- the reaction Ir(Me-amd)(CO)2* → Ir(Me-amd)(CO)* + CO* on Ir(111), Me-amd: N,N'-dimethylacetamidinate: rev-vdW-DF2 (remark: this method missed its lab check) reaction barrier measured from the adsorbed reactant 0.07 eV, apparent activation energy relative to the gas-phase reactant -3.32 eV